reaction Al(CH3CH(CH2)CH3)Cl* → AlCl* + CH3CH(CH2)CH3* on Al/Cu-terminated η2-CuAl(001) (axes b < c < a) by harmonic transition-state theory on RPBE//rev-vdW-DF2 (remark: the saddle has no imaginary mode on a rigid slab) -> log10(k_f/s⁻¹) at 200 °C 4.9, log10(k_f/s⁻¹) at 300 °C 6.2, log10(k_f/s⁻¹) at 400 °C 7.2, log10 of the backward rate constant in site⁻¹ s⁻¹ at 300 °C and unit coverages 7.9
decomposition of surface-bound CH3CH2OH to surface-bound CH3CH2O and H on Rh(111) with 9.9 coadsorbed F atoms per nm², 1.01 nm² cell by harmonic transition-state theory on rev-vdW-DF2 (remark: this method missed its lab check on clean surfaces' barriers; the barrier may be too high, as the path starts above the reactants' lowest state) -> log10(k_f/s⁻¹) at 200 °C -6.7, log10(k_f/s⁻¹) at 300 °C -3.2, log10(k_f/s⁻¹) at 400 °C -0.6, log10 of the backward rate constant in site⁻¹ s⁻¹ at 300 °C and unit coverages 3.0, log₁₀ of the reaction probability per gas-surface collision at 300 °C, without blocking by the layer -6.3
surface reaction CH3OH_ads → CH2OH_ads + H_ads on Mo(110) with 4.5 × 10¹⁴ cm⁻² of preadsorbed N(CH3)2, 1.12 nm² cell by harmonic transition-state theory on optB88-vdW//rev-vdW-DF2 (remark: the same calculation in rev-vdW-DF2 missed its lab check on clean surfaces' barriers; the layer rearranges into a higher form than its reference, and a lower one may exist) -> log10(k_f/s⁻¹) at 200 °C 6.4, log10(k_f/s⁻¹) at 300 °C 7.4, log10(k_f/s⁻¹) at 400 °C 8.0, log10 of the backward rate constant in site⁻¹ s⁻¹ at 300 °C and unit coverages 5.0, log₁₀ of the reaction probability per gas-surface collision at 300 °C, without blocking by the layer -5.3
the reaction CH3NH* → CH2NH* + H* on Al/Ru-terminated RuAl(110) by harmonic transition-state theory on r2SCAN+rVV10//rev-vdW-DF2 (remark: the same calculation in rev-vdW-DF2 missed its lab check on barriers; the slab's lower magnetic state isn't used) -> log10(k_f/s⁻¹) at 200 °C 9.0, log10(k_f/s⁻¹) at 300 °C 9.6, log10(k_f/s⁻¹) at 400 °C 10.1, log10 of the backward rate constant in site⁻¹ s⁻¹ at 300 °C and unit coverages 3.5